Simulation summary

| Formula | Space group | Case | Functional | Remark | Energy of formation [eV] |
|---|---|---|---|---|---|
| ZnO | Pm-3n, #223 | neutral native O interstitial (O_i), Zn-rich case, periodic cell with 24 atoms | DFT (r2SCAN) | - | 4.4 |
| ZnRh3La2P4 | P-4m2, #115 | neutral Rh vacancy (VRh) (5-fold site), supercell size: 30 atoms, reference: pure elements | optB88-vdW | doubtful: it includes the strain energy of another functional's geometry | 1.9 |
| In3Au12Cr | P4/mmm, #123 | neutral O interstitial defect (O_i), supercell size: 32 atoms, reference: pure elements | r2SCAN+rVV10 | doubtful: it includes the strain energy of another functional's geometry | -0.1 |
| Ga4In2P5Sb | Cm, #8 | neutral Ga vacancy (VGa) (site 4 of 4), supercell size: 36 atoms, reference: pure elements | PET-OMat-S (machine-learned potential) | - | 3.6 |
| GaCuPd6 | P4/mmm, #123 | neutral Pd-on-Ga antisite defect (PdGa), supercell size: 32 atoms, reference: pure elements | r2SCAN+rVV10 | - | 1.5 |
| BiCdKCl6 | P312, #149 | neutral F interstitial defect (F_i), supercell size: 27 atoms, reference: pure elements | DFT-PBEsol | - | -0.8 |
| ZrGe2Si3N8 | Cc | neutral Ge interstitial, 28-atom cell, from the pure elements | DFT (r2SCAN) | - | 3.7 |
| Ga3P2As | C2/m, #12 | neutral P vacancy (VP) (next to 1 As and 3 Ga), supercell size: 36 atoms, reference: pure elements | SevenNet-0 (machine-learned potential) | - | 1.4 |
| In6Au5Sb4 | P1, #1 | neutral In-on-Au antisite defect (InAu) (site 4 of 5), supercell size: 30 atoms, reference: pure elements | DFT (r2SCAN) | - | 0.7 |
| Cs2SbSnH | P-1, #2 | neutral native Sb interstitial (Sb_i), supercell size: 30 atoms, reference: pure elements | hybrid DFT (HSE06) | doubtful: it includes the strain energy of another functional's geometry | 0.9 |
| Na2LiIrCl6 | R3 | neutral Cl vacancy (site 1 of 2), 40-atom cell, from the pure elements | DFT (r2SCAN) | - | 3.0 |
| CoMnP6 | C2/m, #12 | neutral native P interstitial (P_i), supercell size: 32 atoms, reference: pure elements | hybrid DFT (HSE06) | doubtful: it includes the strain energy of another functional's geometry | 1.7 |
| VRb3CO8 | Cm, #8 | neutral O vacancy (Vac_O) (site 4 of 6), supercell size: 26 atoms, reference: pure elements | hybrid DFT (HSE06) | - | 4.7 |
| Mg8LaAg4 | I4/mmm | neutral La vacancy, 52-atom cell, from the pure elements | r2SCAN-L | doubtful: it includes the strain energy of another functional's geometry | 2.4 |
| Pt3Mg5 | P-1, #2 | neutral Pt vacancy (VPt) (8-fold site), Pt-rich case, periodic cell with 32 atoms | SOGGA | doubtful: it includes the strain energy of another functional's geometry | 1.5 |
| TiNb2Ta4C7 | Cm, #8 | neutral C vacancy (VC) (site 7 of 7), supercell size: 42 atoms, reference: pure elements | DFT (r2SCAN) | - | 0.6 |
| Al3In3P2As4 | P3m1, #156 | neutral In-on-Al antisite defect (InAl) (next to 4 P), supercell size: 48 atoms, reference: pure elements | DFT (LDA) | doubtful: it includes the strain energy of another functional's geometry | 0.5 |
| SnPb3S4 | R-3m, #166 | neutral Sn vacancy (VSn), supercell size: 32 atoms, reference: pure elements | DFT (r2SCAN) | - | 1.5 |
| La5Sb3Br | P63/mcm, #193 | neutral Br-on-Sb antisite defect (BrSb), supercell size: 36 atoms, reference: pure elements | BEEF-vdW | doubtful: it includes the strain energy of another functional's geometry | 0.3 |
| Al3Zn4CuLa2 | P-4m2, #115 | neutral Cu-on-Al antisite defect (CuAl) (5-fold site), supercell size: 30 atoms, reference: pure elements | DFT (LDA) | doubtful: it includes the strain energy of another functional's geometry | 0.8 |
| PbSr4O5 | I4, #79 | neutral Sr-on-Pb antisite defect (SrPb), supercell size: 40 atoms, reference: pure elements | DFT (LDA) | doubtful: it includes the strain energy of another functional's geometry | -3.4 |
| In2Mg4N | I41/amd, #141 | neutral In vacancy (VIn), supercell size: 28 atoms, reference: pure elements | DFT-PBEsol | - | 1.3 |
| Ba2Sc2O5 | Ima2 | neutral Cu interstitial, 36-atom cell, from the pure elements | hybrid DFT (HSE06) | doubtful: it includes the strain energy of another functional's geometry | 2.9 |
| RuTa2Si2 | C2/m, #12 | neutral Si vacancy (VSi), supercell size: 30 atoms, reference: pure elements | TPSS | doubtful: it includes the strain energy of another functional's geometry | 3.5 |